aqueous [PO4]³⁻, tetrahedral, singlet
functional: B3LYP-D4/C-PCM with 12 explicit outer waters
average phosphorus–oxo bond length: 1.552 Å
⟨nHB⟩ donated to outer-shell waters: 0.0
average number of solute–outer water hydrogen bonds with the solute as acceptor: 11.7